First-principles data

Formula & Symmetry & Case & Method & Remark & Result \\
\hline
S$_2$Ti & P-3m1, no. 164 & +1% (0001) biaxial strain & DFT (PBE) & - & mean Fermi speed 3.120 10⁵ m/s \\
Sn$_2$Sr & P6/mmm, no. 191 & in the SrGa$_2$ lattice & DFT (PBEsol) & doubtful & mean Fermi speed 6.297 10⁵ m/s \\
WNb2 & P-3m1 & +1% biaxial strain in the (0001) plane, other dimensions held & DFT-LDA & doubtful & mean Fermi speed 4.668 10⁵ m/s \\
L12 AuPd$_3$ & - & - & DFT (PBEsol) & doubtful & mean Fermi speed 2.452 10⁵ m/s \\
Ce$_2$STe & P4/mmm, no. 123 & -0.5% (100) biaxial strain & DFT (PBEsol) & - & mean Fermi speed 1.013 10⁵ m/s; highest spin magnetic moment among all atomic sites 0.660 Bohr magnetons; strain energy per atom 0.522 meV/atom; avg. in-plane stress (+ = tension) -0.667 GPa \\
CaGe$_2$ & Cmmm, no. 65 & - & DFT (PBEsol) & doubtful & mean Fermi speed 7.440 10⁵ m/s \\
CdN$_2$V & R-3m, no. 166 & in the MnVN$_2$ lattice & r2SCAN meta-GGA & - & mean Fermi speed 1.943 10⁵ m/s; highest spin magnetic moment among all atomic sites 0.991 Bohr magnetons \\
RhRu & R-3m, no. 166 & -1.5% (11-20) biaxial strain & revTPSS & - & mean Fermi speed 6.238 10⁵ m/s; avg. in-plane stress (+ = tension) -11.19 GPa \\